Simulation summary

Compound  Symmetry  Case  Theory  Remark  Result  experimental value
InGaP2  P3m1, trigonal  -  PBEsol  -  ΔE_f -0.26 eV per atom  -
Be3HgS2Te2  R3m, rhombohedral  -  PBE  -  atomic volume 21.5 Å³ per atom  -
orthorhombic Cu2GeSe3  Imm2  -0.5% biaxial strain in the (001) plane  LDA  -  calculated electronic band gap 0.00 eV  unstrained Cu2GeSe3 (Imm2): band gap 0.8 eV (thermal gap)
IrPt2  Immm, orthorhombic  -  LDA  doubtful: the average over energy may be far from the value at the Fermi level itself, and can even change the other way  D(E) averaged from about 0.2 eV below to about 0.2 eV above E_F 1.722 states/eV per atom  -
GaInAsSb  R3m, rhombohedral  ε_[0001] = +1.5%, uniaxial  LDA  -  atomic volume 27.9 Å³ per atom  -
VNBr  Cmmm, orthorhombic  under 6 GPa pressure  revPBE  -  D(E) averaged from about 0.2 eV below to about 0.2 eV above E_F 0.396 states/eV per atom; DOS spin polarization near E_F 68.20 %; largest on-site spin moment 1.017 μB  -
CrCoP  Pnma, orthorhombic  -  PBEsol  -  magnetic moment per atom 0.53 Bohr magnetons per atom  -
Fe6SnPb2Si3  P3m1  -  PBE  -  atomic volume 15.6 Å³ per atom  -
CuO  P42/mnm, tetragonal  -  PET-OMat-S (machine-learned potential)  doubtful: the cell is unstable against strain in DFT  K_0 131 GPa  -
β-MnO2  P42/mnm  -1% biaxial strain in the (001) plane  PBEsol  -  magnetic moment per atom 0.00 Bohr magnetons per atom  -
InGa3Al2P2As4  P1, triclinic  ε_[100] = -2%, uniaxial  PBEsol  -  m_h* (harmonic average over directions) 0.182 m_e; strain energy 3.067 meV/atom; σ (uniaxial, tension positive) -2.154 GPa  -
B20 RuGe  P213  -  PBE  -  unit-cell edge length a 4.893 Å; crystallographic density D_x 9.850 g cm⁻³; mean nearest-neighbour distance 2.468 Å  a = 4.85 Å (cubic)